DFT results

monoclinic Zr₂Se₃S [Cm], (100) biaxial strain, ε = +1% by GFN1-xTB (tight binding) (remark: doubtful: it relaxed to a cell whose proportions differ from the given one's by over 8%) -> average volume per atom 24 Å^3/atom